DFT results

* cubic YW4Cu3O12 (Im-3, No. 204): PBEsol B0 224 GPa
* trigonal ordered Ta0.5Nb0.5WCo4 (P3m1, No. 156), -4.5% uniaxial strain along [1-100]: WC DOS near EF (about ±0.4 eV) 1.436 states/eV per atom
* trigonal Al6Te2Se3S (P3m1, No. 156), -1% biaxial strain in the (0001) plane: PET-OMAD-S+D3(BJ) (machine-learned potential) mean atomic volume 24.2 Å³ per atom
* LaCuOS (P4/nmm): r2SCAN static dielectric constant ε0 20.7
* triclinic FeVAs2O8F2 (P-1, No. 2): PBEsol computed band-gap energy 0.39 eV
* monoclinic Pd2AlPb (P2_1/c, No. 14): PBEsol B0 114 GPa
* hexagonal Mg3La3NiPd2 (P-62m, No. 189): r2SCAN mean atomic volume 23.5 Å³ per atom
* rhombohedral NbS2 (R3m, No. 160): rMS-RPBEl (remark: doubtful: it includes the strain energy of another functional's geometry) formation energy per atom -0.92 eV atom⁻¹ [experiment: NbS2 (phase not stated): formation enthalpy = -356 kJ/mol (298.15 K)]
* orthorhombic SiGe3C (Imm2, No. 44): MACE-MPA-0 (machine-learned potential) (remark: without LO-TO splitting) highest Γ-point phonon frequency 480 1/cm
* cubic CrRu3 (Pm-3m, No. 221): r2SCAN mass density 11.23 g/cm^3, mean nearest-neighbour (NN) spacing 2.648 Å, lattice parameter a 3.745 Å, mean Ru-site bond distance (CN = 12) 2.648 Å
* orthorhombic Mg2TiSiN4 (Pmn2_1, No. 31), +1.5% biaxial strain in the (001) plane, other dimensions held: HSE06 computed Eg^dir 4.296 eV, energy relative to the unstrained structure 6.195 meV atom⁻¹, average in-plane normal stress (+ tensile, − compressive) 5.967 GPa
* HgSnS (P21/m): PBEsol (remark: without LO-TO splitting) highest Γ-point phonon frequency 239 1/cm
* hexagonal PuSi2 (P6/mmm, No. 191): LDA (remark: not the ground state) formation energy per atom -0.56 eV atom⁻¹
* orthorhombic SrPdIrAl5 (Imm2, No. 44): PBEsol mean atomic volume 18.6 Å³ per atom
* rhombohedral FeCo4Ga3 (R-3m, No. 166): MS-B86bl net spin moment 0.73 μ_B/atom
* MgLa3N (Pmmm), -2% biaxial strain in the (010) plane: r2SCAN mean atomic volume 27.4 Å³ per atom